r²SCAN+rVV10 run on one Cr atom on free-standing graphene with a divacancy whose 4 rim atoms are replaced by N, where it lands (remark: the spin state depends on the k-mesh) finished: Hirshfeld magnetic moment of Cr = 3.50 Bohr magnetons, total magnetic moment = 4 Bohr magnetons
RPBE run on Ni in Fm-3m, Ni-site Cr impurity at the edge dislocation (b = 1/2⟨110⟩), 1/2⟨110⟩(111) slip system, dislocation line along ⟨112⟩, one defect every 8.7 Å along the dislocation (remark: the guest's moment changes sign between sites or methods) finished: Hirshfeld μ(Cr), core site = 2.38 Bohr magnetons
r²SCAN+rVV10 run on lone Cr atom on a substrate-free pristine 1T-ZrS2 single layer, transition-state structure for through-plane migration across the sheet (remark: the spin state depends on the k-mesh) finished: Hirshfeld magnetic moment of Cr = 2.76 Bohr magnetons, total magnetic moment = 2 Bohr magnetons
r²SCAN+rVV10 run on one Cr atom on free-standing monolayer 1H-MoS2 with a 21.8° tilt boundary of pentagons and heptagons, with Mo-Mo bonds, at the transition state for passing through (remark: the spin state depends on the k-mesh) finished: Hirshfeld magnetic moment of Cr = 2.02 Bohr magnetons, total magnetic moment = 0 Bohr magnetons